DFT-PBEsol run on monoclinic ordered TaSi0.5Ge0.5 in P2/m finished: transverse speed of sound in a polycrystal = 2.588 km/s, elastic Debye temperature = 342.5 K
DFT-PBEsol run on trigonal In4Al2PAs5 in P3m1 finished: transverse speed of sound in a polycrystal = 2.477 km/s, elastic Debye temperature = 278.3 K
DFT-PBEsol run on orthorhombic ScInO3 in Pna2_1 finished: transverse speed of sound in a polycrystal = 3.608 km/s, elastic Debye temperature = 529.0 K
DFT-PBEsol run on monoclinic ordered NaIn2I1.5Cl1.5 in C2 finished: transverse speed of sound in a polycrystal = 1.054 km/s, elastic Debye temperature = 112.9 K
DFT-PBEsol run on monoclinic Mg2RhAl2In in C2/m finished: transverse speed of sound in a polycrystal = 3.097 km/s, elastic Debye temperature = 392.0 K
DFT-r2SCAN run on hexagonal TiPtSi in P6_3mc finished: transverse speed of sound in a polycrystal = 2.794 km/s, elastic Debye temperature = 374.0 K
DFT-PBEsol run on orthorhombic CaLaPtCu in Amm2 finished: transverse speed of sound in a polycrystal = 1.780 km/s, elastic Debye temperature = 207.7 K
DFT-r2SCAN run on monoclinic ordered Na0.5Li1.5SrO2 in Cm finished: transverse speed of sound in a polycrystal = 3.450 km/s, elastic Debye temperature = 486.7 K
DFT-PBEsol run on orthorhombic Rh2Ir in Immm finished: transverse speed of sound in a polycrystal = 3.505 km/s, elastic Debye temperature = 484.5 K
DFT-HSE06 run on triclinic InPOTeSe2 in P1 finished: transverse speed of sound in a polycrystal = 1.569 km/s, elastic Debye temperature = 168.7 K
WC run on monoclinic ordered Cs0.2Rb0.2Li0.6Br in Cm finished: transverse speed of sound in a polycrystal = 1.476 km/s, elastic Debye temperature = 158.9 K
EAM (force field) run on tetragonal Co2NiPt2Cu in I4/mmm finished: transverse speed of sound in a polycrystal = 1.978 km/s, elastic Debye temperature = 288.7 K